Calculated properties

With DFT (r2SCAN), we obtain for K3Nb3O6(BO3)2 [P31m] a centre of the most intense infrared absorption band of 1228 cm^-1, an intensity of the strongest infrared line of 6673 km/mol, an infrared intensity sum of 36959 km/mol and a largest ωLO among the polar modes of 1408 cm^-1. Calculations on MgBeSi2P4 [I-4] with DFT (r2SCAN) yield a computed smallest direct gap of 1.57 eV. Calculations on La3SiN4F [Pnma] with DFT (r2SCAN) yield a centre of the most intense infrared absorption band of 827 cm^-1, an intensity of the strongest infrared line of 1680 km/mol, an infrared intensity sum of 11721 km/mol and a largest ωLO among the polar modes of 899 cm^-1. With r²SCAN+rVV10, we obtain for Ba2GeS4 [Pnma] a dNN(Ge–S) of 2.19 Å and a dNN(Ba–S) of 3.11 Å.